DFT results

At the LDA level, a (111) film of YbPb3 (about 8 Å thick, with Pd for the outermost Pb) (remark: doubtful) shows a DOS near EF (about ±0.2 eV) of 0.480 states/eV per atom.
At the PBEsol level, a (100)-oriented film of AlIr4 (roughly 9 Å in thickness, corresponding to a {310} face of the cubic parent) shows a DOS near EF (about ±0.2 eV) of 0.904 states/eV per atom.
According to optB88-vdW, a (11-20)-oriented film of AgPdSn2 (approx. thickness 10 Å, Sb instead of the outermost Sn) has a DOS near EF (about ±0.2 eV) of 0.387 states/eV per atom.
According to HSE12s, the (11-20) facet of NiPt2Si4 (No. 166) (9.4 Å thick layer) has a DOS near EF (about ±0.2 eV) of 0.330 states/eV per atom.
According to WC, the (100) surface of CaPtAl (Pnma) (3.5 Å film) (remark: doubtful) has a DOS near EF (about ±0.2 eV) of 0.502 states/eV per atom.
According to r2SCAN, MoTa3 (No. 11) has a DOS near EF (about ±0.2 eV) of 0.874 states/eV per atom.
According to r2SCAN, the (010) surface of CaAg2ZnF8 (C2/m) (10.3 Å film) has a DOS near EF (about ±0.2 eV) of 0.486 states/eV per atom.
At the LDA level, the (001) facet of cubic CZr2 (9.3 Å thick layer) shows a DOS near EF (about ±0.2 eV) of 0.602 states/eV per atom.